{"compound": "(-111) surface of monoclinic HfO2, originally clean, then Cl-substituted (O replaced by 2 Cl, 0.8 per nm²)", "system": "recoil ejection of HfCl2 from the surface, Hf at z_top − 1.77 Å (z_top = highest atom), HfCl2 kicked as one unit along the outward normal with its shared ligands, bonded to the surface via 5 Hf-O and 3 Cl-Hf, A = 1.31 nm², T = 0 K, 17.1 eV recoil, single trajectory, fragment = kicked atoms + ligands that went with them − any that came off", "method": "r2SCAN molecular dynamics", "remark": "may be off, as the trajectory didn't conserve energy well", "height gained by the departing fragment at t = 15.32 fs [angstrom]": 0.54, "height gained by the departing fragment at t = 31.73 fs [angstrom]": 1.06, "height gained by the departing fragment at t = 49.63 fs [angstrom]": 1.55, "height gained by the departing fragment at t = 70.63 fs [angstrom]": 2.05, "height gained by the departing fragment at t = 94.74 fs [angstrom]": 2.54, "height gained by the departing fragment at t = 125.02 fs [angstrom]": 3.03}